At the DFT (PBEsol) level, Mg3PtPd2 (space group P4/mmm) shows a product of resistivity and electron mean free path along the c direction of 9.420 10⁻¹⁶ Ω m², a VRH Poisson's ratio of 0.306, a longitudinal wave velocity of the polycrystalline aggregate of 4.614 km s⁻¹, an isotropic aggregate V_S of 2.438 km s⁻¹ and an elastic-constant Debye temperature T_D of 325.9 K.

At the DFT (r2SCAN) level, BaCaBiTaO6 (space group Cm) (on the lattice of BaSrBiTaO6) shows a calculated bandgap of 3.12 eV.

At the DFT (r2SCAN) level, KZnSb (space group #187) shows a ΔE_f of -0.51 eV per atom.

At the MACE-MPA-0 (machine-learned potential) level, NaCrTiS4 (space group #8) (under 2.5 GPa) shows a lowest zone-center optical phonon frequency (negative if imaginary) of 82.94 cm⁻¹.

According to HSE06+BSE, zirconium germanate (space group #20) has a ground-state direct-exciton binding energy of 1.437 eV, an excitation energy of the lowest-lying bright excitonic state of 5.265 eV and a BSE refractive index at 589 nm of 1.662.

At the MS2 level, Zn3Ir (space group #139) shows a density of states within about 0.2 eV of the Fermi energy of 0.309 states/eV per atom and a mean magnitude of the group velocity on the Fermi surface of 6.676 10⁵ m/s.

According to hybrid DFT (HSE06), MAX-phase Ta2GaC ((0001) in-plane biaxial strain of -2.4%) has a calculated bandgap of 0.00 eV.

At the optB88-vdW level, Mn5Fe (space group #189) (+3.38% shear, axes [11-20] and [1-100]) shows a density of states within about 0.2 eV of the Fermi energy of 1.299 states/eV per atom.

At the vdW-DF3-opt1 level, Ag2LiRhH6 (space group Fm-3m) shows a highest Gamma-point phonon wavenumber of the calculated cell of 2056 cm⁻¹, a VRH Poisson's ratio of 0.402, a longitudinal wave velocity of the polycrystalline aggregate of 3.919 km s⁻¹, an isotropic aggregate V_S of 1.590 km s⁻¹ and an elastic-constant Debye temperature T_D of 262.3 K.

At the HISS level, In3AlPAs3 (space group R3m) shows a calculated smallest direct gap of 1.533 eV.

At the ωB97X level, AuInS2 (space group R-3m) (+2% uniaxial strain along [0001]) shows a calculated bandgap of 6.18 eV.

At the DFT (PBEsol) level, copper(I) tetrabromoaluminate (space group #82) (at the lattice parameters of CuAlCl4) shows a lowest zone-center optical phonon frequency (negative if imaginary) of 58.85 cm⁻¹.

At the rMGGAC level, lithium potassium sulfate (space group #216) shows an electron band mass of 0.67 m0.

According to PET-OMat-S (machine-learned potential), ScIrGa5 (space group #123) has a ΔE_f of -0.50 eV per atom.

At the BLYP level, Zn4Ag4Ge (space group I4/mmm) (remark: doubtful: it includes the strain energy of another functional's geometry) shows a ΔE_f of 0.12 eV per atom.

At the PET-OMat-S (machine-learned potential) level, Pd2CuZn (space group #12) shows a lowest zone-center optical phonon frequency (negative if imaginary) of 119.2 cm⁻¹.

At the DFT (LDA) level, MgPb2S2Se (space group #139) shows a calculated smallest direct gap of 1.140 eV.

According to DFT (r2SCAN), WVC2 (space group Amm2) has a density ρ of 10.91 g/cm³, a ⟨d_NN⟩ of 2.140 Å, an a-axis length of 2.884 Å, a b lattice parameter of 5.493 Å, a lattice parameter c of 9.943 Å and an average nearest-neighbor distance at the 6-coordinate V site of 2.146 Å.

At the hybrid DFT (HSE06) level, HgGeS (space group #156) ((0001) in-plane biaxial strain of -1.2%) shows a calculated smallest direct gap of 1.503 eV.

At the DFT (PBEsol) level, La3CuSnSe7 (space group P63) (-1.2% biaxial strain in the (0001) plane) (remark: without LO-TO splitting) shows an ω_max(Γ) of 254 cm⁻¹.

According to optB88-vdW, Mg6SnAl (space group #123) has a ΔE_f of -0.08 eV per atom.

At the HISS level, Sc2H2ClBr3 (space group #156) shows a calculated bandgap of 4.24 eV.

According to DFT (r2SCAN), Mg2La2CuAgP4 (space group #8) has a V/N of 21.4 Å3/atom.

According to DFT (r2SCAN), In4Se5S (space group #6) (at the lattice parameters of Sc4Se5S) has a lowest zone-center optical phonon frequency (negative if imaginary) of 29.09 cm⁻¹.

According to SG4, Hf2Nb7 (space group #12) has a density of states within about 0.4 eV of the Fermi energy of 1.366 states/eV per atom.

At the hybrid DFT (HSE06) level, Ti6NbV2Zn3 (space group #65) shows a ΔE_f of -0.05 eV per atom.

According to hybrid DFT (HSE06), Ti4PdAg3 (space group #123) has a density of states within about 0.2 eV of the Fermi energy of 0.970 states/eV per atom.

At the AM05 level, chalcopyrite cadmium germanium arsenide shows a ΔE_f of -0.07 eV per atom. As measured, it has a formation enthalpy of -64.8 kJ/mol.

At the hybrid DFT (HSE06) level, TiMnRhSn (space group #216) shows a K_0 of 202 GPa.

At the SOGGA level, Ta4GaAlC2 (space group P-6m2) shows a ΔE_f of -0.59 eV per atom.

At the HISS level, Zr3Sc3Ru2Rh4 (space group #139) shows a density of states within about 0.4 eV of the Fermi energy of 0.303 states/eV per atom.

According to hybrid DFT (HSE06), BaAgAuGa2 (space group Imm2) has a density of states within about 0.2 eV of the Fermi energy of 0.309 states/eV per atom.